DFT results

When B at the Σ3(111)[1-10] coherent twin boundary in fcc Ir (1.3 solute atoms/nm²) is calculated with RPBE (remark: the same calculation in r2SCAN missed its lab check; the solute's site lies off the boundary plane), the impurity segregation energy at its preferred segregation site, relative to its preferred site in bulk iridium (negative if bound) is 0.02 eV.